Computed values

Au5AgGa (No. 123), neutral Au vacancy (VAu) (12-fold site), 28-atom cell; HSEsol; mean density of states in a window of roughly ±0.4 eV centred on E_F: 0.268 states/eV per atom
Sc3GeN2 (P63/mmc), As substituting for N, 1 in 12; HSE03; mean density of states in a window of roughly ±0.4 eV centred on E_F: 0.177 states/eV per atom
Y2Pd2Al (No. 127); r2SCAN; mean density of states in a window of roughly ±0.4 eV centred on E_F: 0.596 states/eV per atom
Ta2Pt3S2Se8 (No. 2), Sb atom occupying a Ta lattice site (SbTa), 1 in 4; rVV10; mean density of states in a window of roughly ±0.4 eV centred on E_F: 0.283 states/eV per atom
Au7GaSn2Sb2 (No. 139); r²SCAN+SOC; mean density of states in a window of roughly ±0.4 eV centred on E_F: 0.419 states/eV per atom
Y3Sb2S (No. 164); r²SCAN+rVV10+SOC; mean density of states in a window of roughly ±0.4 eV centred on E_F: 0.284 states/eV per atom
RhAl3 (No. 136); PBEsol; mean density of states in a window of roughly ±0.4 eV centred on E_F: 0.231 states/eV per atom
Cr3Al (Pm-3n), Sn substituting for Al, 1 in 8; LDA; mean density of states in a window of roughly ±0.4 eV centred on E_F: 0.701 states/eV per atom
Zr3ZnP (Cmcm); HSE06; mean density of states in a window of roughly ±0.4 eV centred on E_F: 0.575 states/eV per atom
TiSnPt2Se8 (No. 12); HSE06; mean density of states in a window of roughly ±0.4 eV centred on E_F: 0.146 states/eV per atom
Ca2PdZn4Si3 (No. 115), Al atom occupying a Zn lattice site (AlZn) (site 1 of 3), 1 in 12; HSEsol; mean density of states in a window of roughly ±0.4 eV centred on E_F: 0.236 states/eV per atom
La2GaAl7 (No. 99); MS-PBEl; mean density of states in a window of roughly ±0.4 eV centred on E_F: 0.453 states/eV per atom